First-principles data

HISS predicts that a defect pair of interstitial H and Si replacing Al in sapphire (aluminum oxide) (spin-polarized, total moment 0 μB at charge state +2 and 1 μB at charge state +1) (remark: it has rearranged away from the named sites; one charge is never the lowest (negative U); the pair isn't bound at some charges; other motions may carry the capture; one vibration describes it poorly; from an extrapolated curve; such barriers missed their lab check, and real ones can be far lower) has a Marcus hole-capture barrier, q = +1 of 0.19 eV.
HSE06 predicts that interstitial Zr in monoclinic ZrO2 [P21/c] (net spin 1 μB at charge +3 and 0 μB at charge +2) (remark: such barriers missed their lab check, and real ones can be far lower) has a classical activation energy for electron capture at charge +3, from the CC diagram of 0.41 eV and a Marcus electron-capture barrier, q = +3 of 0.25 eV.